Computed values

## intermetallic Mg5Pd2Sn4 in Pbam
DFT-r2SCAN results
volume: 21 Å^3/atom

## LaOSe in I4/mmm
DFT-r2SCAN results
volume: 22 Å^3/atom

## intermetallic CaMgZnGa in F-43m
DFT-r2SCAN results
volume: 21 Å^3/atom

## intermetallic Hf2AuAl3 in R-3m
DFT-r2SCAN results
volume: 17 Å^3/atom

## Ag2Ge3Te4 in C2/m
r2SCAN+rVV10 results
volume: 26 Å^3/atom

## CsTl3U2Te6 (cesium thallium uranium telluride) in C2/m
r2SCAN+rVV10 results
volume: 38 Å^3/atom

## Y3Sn5Bi2 in Cmmm
r2SCAN+rVV10 results
volume: 27 Å^3/atom

## MgTi2(PO4)3 in R-3c
r2SCAN+U results
volume: 12 Å^3/atom

## KBe2F5 in C2
DFT-r2SCAN results
volume: 13 Å^3/atom

## La2YMg2 in Cmmm
DFT-r2SCAN results
volume: 31 Å^3/atom

## CoSi64 (cobalt silicide) in P-43m
DFT-r2SCAN results
volume: 20 Å^3/atom

## Ti2W4Al3C3 (titanium tungsten aluminum carbide) in C2/c
DFT-r2SCAN results
volume: 13 Å^3/atom